GeSc2Te4 [#166] by rev-vdW-DF2 => enthalpy of formation -0.29 eV atom⁻¹
ordered In0.75Ga0.25P [#217] by PET-MAD-S 1.6 (machine-learned potential) => enthalpy of formation 0.13 eV atom⁻¹
MnFe2CoNi8 [P4mm] by r2SCAN (remark: doubtful: it includes the strain energy of another functional's geometry) => enthalpy of formation -0.15 eV atom⁻¹
BaSrZr2O6 [P4/mmm] by PBE (remark: doubtful: it includes the strain energy of another functional's geometry) => enthalpy of formation -3.39 eV atom⁻¹
Al2In4P3Sb3 [#8] by r2SCAN => enthalpy of formation -0.28 eV atom⁻¹
InGa3O6 [R-3], R-3 order with 50% unlike pairs by r2SCAN => enthalpy of formation -1.98 eV atom⁻¹
HfMoN2 [#12] by vdW-DF-cx => enthalpy of formation -1.45 eV atom⁻¹
CGaNbS [#160] by r2SCAN => enthalpy of formation -0.34 eV atom⁻¹
Bi2S3Sb2Te3 [#8] by MACE-MPA-0+D3(BJ) (machine-learned potential) => enthalpy of formation -0.26 eV atom⁻¹
ordered Ga0.5Al0.5N [#156] by LDA (remark: doubtful: it includes the strain energy of another functional's geometry) => enthalpy of formation -1.28 eV atom⁻¹
O6PbSrTiZr [#25] by PBEsol => enthalpy of formation -2.90 eV atom⁻¹
ordered HgS0.875Se0.125 [#156] by PBEsol (remark: doubtful) => enthalpy of formation -0.22 eV atom⁻¹
As2GePb [#160] by PBEsol => enthalpy of formation 0.20 eV atom⁻¹
Li2Mg2NP [#160] by PBEsol => enthalpy of formation -0.62 eV atom⁻¹
CNNbTa [#160] by PBEsol => enthalpy of formation -0.95 eV atom⁻¹
AlGa5N3Sb3 [#6] by revPBE (remark: doubtful: it includes the strain energy of another functional's geometry) => enthalpy of formation -0.05 eV atom⁻¹
RuSi [#194] by r2SCAN => enthalpy of formation -0.40 eV atom⁻¹ [measured: RuSi (phase not stated): formation enthalpy -67 kJ/mol, or -0.347 eV/atom (298 K)]
Sn3C2Ge [P3m1] by PBEsol => enthalpy of formation 0.74 eV atom⁻¹
C3Hf3NZr [#47] by LDA (remark: doubtful: it includes the strain energy of another functional's geometry) => enthalpy of formation -1.44 eV atom⁻¹
Cl3Cs2I3Si [#160] by rSCAN (remark: doubtful: it includes the strain energy of another functional's geometry) => enthalpy of formation -1.40 eV atom⁻¹
Co2Fe3Ni7 [#25] by MACE-MPA-0 (machine-learned potential) => enthalpy of formation -0.07 eV atom⁻¹
AlIn3P2Sb2 [#38] by PBEsol+D3 (remark: doubtful: it includes the strain energy of another functional's geometry) => enthalpy of formation -0.12 eV atom⁻¹
LaO6Sr2Ti [#225] by revPBE (remark: doubtful: it includes the strain energy of another functional's geometry) => enthalpy of formation -2.71 eV atom⁻¹
CoN2Sn [#156] by PET-OMat-S (machine-learned potential) => enthalpy of formation 0.37 eV atom⁻¹
AgAlCu2 [#156] by PBE+D3 (remark: doubtful: it includes the strain energy of another functional's geometry) => enthalpy of formation -0.14 eV atom⁻¹
Ge2Sb2S5 [P-3m1] by rev-vdW-DF2 => enthalpy of formation -0.35 eV atom⁻¹
AuCs4Ni6Pb2 [#166] by PBE => enthalpy of formation 0.30 eV atom⁻¹
F2I2PbSn [#99] by LDA => enthalpy of formation -1.69 eV atom⁻¹
TaNbC2 [P-3m1] by MACE-MPA-0 (machine-learned potential) => enthalpy of formation -0.60 eV atom⁻¹
LaY3Si6N8O6 [Cm] by MACE-MPA-0 (machine-learned potential) => enthalpy of formation -2.19 eV atom⁻¹
C4Ge2Sn3Ta3 [#156] by LDA => enthalpy of formation 0.56 eV atom⁻¹
Ga7BAs8 [Pm] by r2SCAN => enthalpy of formation -0.36 eV atom⁻¹